Computed values

formula  system  theory  remark  result
CH3CHOH* → CH2CHOH* + H* on Cu(111)  -  rev-vdW-DF2  this method missed its lab check  forward activation barrier from the adsorbed reactant 0.81 eV
7-layer MoS2 with AbA BcB CaC AbA BcB CaC AbA stacking  sites lettered from the bottom, anions in capitals  DFT (LDA)  not checked against measurements  van der Waals gap between the facing atomic planes of layers 1 and 2 from the bottom 2.891 Å; van der Waals gap between the facing atomic planes of layers 2 and 3 from the bottom 2.895 Å; van der Waals gap between the facing atomic planes of layers 3 and 4 from the bottom 2.895 Å; van der Waals gap between the facing atomic planes of layers 4 and 5 from the bottom 2.895 Å; van der Waals gap between the facing atomic planes of layers 5 and 6 from the bottom 2.894 Å; van der Waals gap between the facing atomic planes of layers 6 and 7 from the bottom 2.892 Å
gas-phase dissociative ionization e⁻ + ZnMe(NEt2) → ZnMe + NEt2⁺ (rearranged) + 2 e⁻  -  B2GP-PLYP-D3(BJ)//ωB97X-D3(BJ)  not checked against measurements  thermochemical onset at 0 K 8.16 eV
sapphire (Al2O3)  oxygen self-interstitial, net spin 2 μB at charge +2 and 1 μB at charge +1  DFT-HSE06  the same atoms are lower as another defect; the spin is unsure; from an extrapolated curve; such values missed their lab check  structural relaxation energy of the q = +2 state from the atomic positions of the q = +1 state 1.09 eV; Huang-Rhys parameter for charge state +2, from the relaxed geometry of charge state +1 18